Calculated properties

Calculations on the (1 0 0) NiCs₂Br₅ surface (I4mm) (18.8 Å film) with HSE06 yield a magnetization M of 0.12 μ_B/atom.